antiperovskite Y3InC
functional: DFT-r2SCAN
volume: 23.8 Å³/atom

YRh2Zn3 in Cmm2, No. 35
functional: DFT-PBEsol
volume: 16.1 Å³/atom

Zn2GaSbN4 in I-4, No. 82
functional: DFT-r2SCAN
volume: 12.4 Å³/atom

Rb2AuF in I4/mcm, No. 140
functional: r²SCAN+rVV10
volume: 29.3 Å³/atom